Computed values

Cs₂TlAsI₆ [R3̄] was studied in r2SCAN+rVV10, where its density ρ equals 4.90 g/cm^3, its energy above the lowest-energy combination of other phases equals 40 meV/atom and its cohesive energy (E_coh) equals 2.52 eV/atom. Within r2SCAN+rVV10, BiScBr₆ [R3̄] is found to have a density ρ of 4.98 g/cm^3, an energy above the lowest-energy combination of other phases of 50 meV/atom and a cohesive energy (E_coh) of 3.29 eV/atom. Within GGA-PBEsol, Pt2CuAg [R-3m] is found to have a density ρ of 16.06 g/cm^3 and a DOS at EF of 0.40 per eV per atom. Within r2SCAN+rVV10, Hg2GeSe4 [Pmn21] is found to have a density ρ of 6.90 g/cm^3 and a cohesive energy (E_coh) of 2.61 eV/atom. As measured, Hg2GeSe4 (low-temperature tetragonal, I-4) has a density of 7.223 g/cm³ (298 K, calculated from lattice parameters, X-ray).